DFT results

Task: estimate the r²SCAN+rVV10 result for the band of the Ge-F stretch of F bonded to Ge (6 modes per cell) on fluorinated rutile GeO2(110), with 5.6 terminal F and 5.6 bridging F per nm² (1.1 nm² cell) (remark: such values missed their lab check in r2SCAN+rVV10).
Answer: ω_harm (lowest mode of the band) 709 cm^-1 and upper end of the band's harmonic frequency range 747 cm^-1

Task: estimate the a mean-field microkinetic model on optB88-vdW//rev-vdW-DF2 (worse than guessing on published processes) result for the Co(iPr-amd)2/purge/SiH4/purge thermal ALD process for CoSi2 on CoSi2(111) (Si termination) (doses: 10 Pa for 2 s then 100 Pa for 10 s, with 5 s purges, iPr-amd: N,N'-diisopropylacetamidinate) (remark: this model missed its lab check; growth from the precursor alone may be false; the precursor already loosens a ligand as it lands; the model has no sink for the precursor's carbon, so any that stays limits growth; saturation is unsure, as dense layers rebuild the surface; no growth of CoSi2, with solid C favoured; that may be false, as this functional puts deposition too far uphill).
Answer: net areal density of Co atoms added per cycle at 200 °C 0.00 atoms/nm² and net areal density of Si atoms added per cycle at 200 °C 0.00 atoms/nm²

Task: estimate the DD-PBE0 on HSE06 geometries result for F on O's site next to a vacancy of O in alpha-Al2O3 [R-3c] (charge 0, spin 1/2, about C1 symmetry, nucleus: Al with 4 O at 1.84 to 1.97 Å and 1 F at 2.07 Å, 2.62 Å from the atom with the most spin) (remark: the sign means little, as η is near 1).
Answer: ²⁷Al C_Q -11.4 MHz

Q: What does r²SCAN+rVV10 give for wurtzite GaN with Sb on 25% of the cation sites (stress-free, one quasi-random Ga36Sb12N48 cell, single domain) (remark: this method missed its lab check; functionals disagree widely)?
A: The d33 piezoelectric coefficient is -2.4 pm/V and the substrate-clamped piezoelectric response d33,f along c is -1.08 pm/V.

Task: estimate the PBEsol ΔSCF on r²SCAN+rVV10 geometries result for a surface Si atom (bonded to 4 O; 4.1 Å below the surface's top heavy atom; one of 6 alike) of amorphous SiO2 with 2.1 OSiMe3 and 2.1 OH per nm² (remark: its lab check passed, but had no case like this; one small patch, and a learned potential made the glass; the surface is metastable, as it has a lower form).
Answer: E_B(Si 2p3/2) (E_vac = 0, calibrated to one experimental line) 107.91 eV and ΔE_B(Si 2p3/2) relative to the substrate line -0.22 eV

Task: estimate the CCSD(T)//ωB97X-D3(BJ) result for the gas-phase dissociative ionization e⁻ + SnF3I → SnF2I + F⁺ + 2 e⁻ (remark: not checked against measurements).
Answer: thermochemical onset at 0 K 21.97 eV

Task: estimate the DD-r²SCAN result for a vacancy of O next to interstitial H in ZrSiO4 [I41/amd] (in its lowest form at each charge) (remark: not checked against measurements).
Answer: lowest diagonal component of the elastic dipole tensor in its principal axes, for charge state -3 and a Fermi level at the valence band edge (positive if it swells the crystal) 3.2 eV, elastic dipole tensor, middle principal component, q = -3, E_F at VBM, positive if the defect expands the lattice 9.8 eV and largest principal value of the elastic dipole tensor in charge state -3 with the Fermi level at the VBM (positive for lattice expansion) 16.9 eV

Q: What does r²SCAN ΔSCF on r²SCAN+rVV10 geometries give for a C atom (in C2H5O; bonded to 2 H, O and C) of reacted EtOH (split into C2H5O (on Al) and H (on N)) on bare, unpassivated (10-10) AlN (areal coverage of 1.08 per square nanometer) (remark: not checked against measurements; other products may be lower)?
A: The core-level C 1s binding-energy shift (relative to C bonded to 2 H, O and C in gaseous EtOH) is -1.45 eV, the initial-state part of the C 1s shift (relative to C bonded to 2 H, O and C in gaseous EtOH) is 0.02 eV and the final-state (screening) part of the C 1s shift (relative to C bonded to 2 H, O and C in gaseous EtOH) is -1.47 eV.

Task: estimate the ωB97M-V//ωB97X-D3(BJ) result for the gas-phase dissociation isoprene → CH3CCH2 + C2H3 (parent molecule: 2-methyl-1,3-butadiene) (remark: not checked against measurements).
Answer: bond cleavage energy at 0 K 4.78 eV

Q: What does rev-vdW-DF2 give for the transition-state structure for O diffusing into TaSi2(10-12) (Si termination) (O at 1.0 at./nm², between its strongest binding sites 0 to 2.15 Å and 2.15 to 4.3 Å under the surface)?
A: The maximum atomic displacement d_max in the host is 0.65 Å and the host-lattice strain energy is 1.69 eV.

Q: What does DFT-r2SCAN give for an O atom (bonded to 2 In, 1 Ga and 1 Zn; to 2 In and 1 Ga without the defect; 3.41 Å from the defect) at interstitial H (charge -1; as a hydroxyl; nearest metals Ga at 2.4 Å, In at 2.8 Å, In at 2.8 Å, Ga at 2.9 Å and Zn at 2.9 Å) in low-density a-InGaZnO4 (ρ = 5.53 g/cm³) (remark: not checked against measurements; a learned potential made the glass; it may ionize in a larger cell; metals trap two of the electrons, and in HSE06 such forms are almost never as stable as charge +1; includes a lasting rearrangement of the glass; without the cell's charged background, about 0.2 eV higher per unit of positive charge; with the core hole its sign may differ)?
A: The ΔE_B(O 1s, initial state) with respect to the pristine-film O average is -0.06 eV and the initial-state chemical shift of the O 1s XPS binding energy from the same atom's defect-free value is 0.20 eV.

Q: What does B2GP-PLYP-D3(BJ)//ωB97X-D3(BJ) give for the gas-phase dissociative electron attachment e⁻ + BCl(NH2)2 → B(NH2)2 + Cl⁻ (remark: not checked against measurements)?
A: The thermochemical onset at 0 K is 1.73 eV.